Simulation summary

With r2SCAN shifted to the HSE06 gap, we obtain for RuMo2S4 (space group P-1, no. 2) a refractive index in the long-wavelength limit of 3.80, a high-frequency relative permittivity of 14.4, a refractive index at a wavelength of 589 nm of 4.55, a zero-frequency electronic birefringence Δn(0) of 0.262, a double refraction for 589 nm light of 1.197 and a direct-transition absorption onset at α = 1 × 10⁴ cm⁻¹ of 1.08 eV.
With r²SCAN, we obtain for the 121Sb Mössbauer spectrum of Ag5Au4Sb (space group P-1) a δ_IS (Sb, rel. to InSb) of -2.39 mm/s, a Sb quadrupole coupling constant of 2.62 mm/s, an electric field gradient V_zz at Sb of 5.98 ×10²¹ V/m² and a Sb-site field-gradient asymmetry parameter of 1.
Calculations on Y3ThP4 (space group Cmmm, no. 65) with r²SCAN yield a reflectance at 450 nm of 35 %, a reflectance at 550 nm of 33 %, a reflectance at 633 nm of 33 % and a reflectance at 650 nm of 32 %.
Calculations on NbNiAu (space group P-6m2, no. 187) with r²SCAN yield a density of states at the Fermi level with spin-orbit coupling of 0.74 per eV per atom.
With r2SCAN+rVV10, we obtain for CaEuCl4 (space group Cmmm, no. 65) a hole eff. mass (c direction) of 12 m₀.
With HSE06, we obtain for Rb4FeSbCl12 (space group P4/mmm, no. 123) a largest magnitude of the magnetisation integrated over one Fe-centred atomic sphere of 4.12 Bohr magnetons.
Calculations on BiZr2Se6 (space group C2/m, no. 12) with r2SCAN+rVV10 (remark: metallic, and in good metals electrons carry most of the heat) yield a K/G of 2.74, a longitudinal sound velocity v_L of 2.98 km/s, a transverse wave speed c_T of 1.47 km/s, a mean sound velocity v_m of 1.65 km/s, a Debye temperature of 164 K and a minimum lattice thermal conductivity of 0.37 W/m·K.
Calculations on Ag2Au4Zn5 (space group C2/m, no. 12) with r²SCAN yield a density of states at the Fermi level with spin-orbit coupling of 0.27 per eV per atom.
Calculations on Ti2WAu (space group P4/mmm) with r²SCAN (remark: metallic, and in good metals electrons carry most of the heat) yield a K/G of 3.25, a longitudinal sound velocity v_L of 4.54 km/s, a transverse wave speed c_T of 2.12 km/s, a mean sound velocity v_m of 2.39 km/s, a Debye temperature of 280 K and a minimum lattice thermal conductivity of 0.76 W/m·K.
Calculations on C10H10Cl5FeN2 (space group Ama2, no. 40) with r2SCAN+rVV10 yield a volume per atom of 12.2 Å^3/atom.
With r²SCAN, we obtain for Y4Ir2Pd (space group R-3m, no. 166) a formation energy per atom of -0.88 eV per atom.
With r²SCAN, we obtain for TiAgAl6 (space group P-6m2, no. 187) an average Ti Bader charge of 0.91 e, an average Ag Bader charge of -1.03 e and an average Al Bader charge of 0.02 e.